Calculated properties

Compound; Symmetry; Case; Functional; Remark; Result; experimental value
α-tin monosulfide; Pnma; temperature: 300; r²SCAN+rVV10; -; c-axis phonon thermal conductivity κph at T = 300 K (Boltzmann transport equation, r²SCAN meta-GGA) 1.79 W m-1 K-1; thermal conductivity = 3.03 W/(m K) (single crystal, 298 K, lattice part, before Se alloying)
orthorhombic Y₂TaReB₈; Pmc2₁; -; r2SCAN; -; theoretical band gap 0.3 eV; -
orthorhombic Sr₃Bi₂As₂; Fdd2; temperature: 300; PET-OMAD, anharmonic (SCPH), on a structure that the potential relaxed and DFT didn't; -; anharmonicity score at 300 K for classical nuclei from SCPH with an ML potential 0.33; -
tetragonal vanadium dioxide; I4/m; -; r²SCAN+U; -; theoretical direct band gap 1.06 eV; -
tetragonal polonium dioxide; P4₂/mmc; start: HSE06; G0W0@HSE06 with spin-orbit coupling; -; "G₀W₀ margin of the topological class 0.07 eV; E_inv (G0W0, negative for inverted bands) 0.07 eV"; -
NbVO5; Cm; -; DD-r²SCANH with spin-orbit coupling; -; theoretical band gap 3.7 eV; -
monoclinic Ba₉La₂Ti₁₂O₃₆; Cm; -; r2SCAN; without LO-TO splitting; top zone-centre optical mode 806 cm-1; -
orthorhombic AgCuB₂Se₄; P222₁; temperature: 900, bands: hse06, doping: 19; r²SCAN's bands fitted to HSE06's (with spin-orbit coupling); -; bandgap of the input band structure (HSE06 with spin-orbit coupling, negative if the bands overlap) 2.41 eV; -